| Compound | Case | Functional | Remark | Energy relative to the polar phase [meV per 8-atom cell] |
|---|---|---|---|---|
| monolayer NbOCl$_2$ (NbOI$_2$ type) | ε$_{biaxial}$ = +4%, nonpolar geometry using the polar state's lattice vectors | r2SCAN+rVV10 | not checked against measurements | 353.06 |
| an NbOI2-type monolayer of NbOI2 | in a form with no polar shift, on the polar form's lattice | DFT (PBEsol) | not checked against measurements | 0.37 |
| an NbOI2-type monolayer of NbOBr2 | at +4% strain along the halogen-bridged axis with the other axis held, in a form with the cell's two metals shifted opposite ways, on the polar form's lattice | r2SCAN+rVV10 | not checked against measurements | 5.07 |